crystal; case; theory; largest Cl-Ta-Cl angle [degrees]
gaseous Ta(CH2SiMe3)Cl4; name: tetrachloro(trimethylsilylmethyl)tantalum; ωB97X-D3(BJ); 177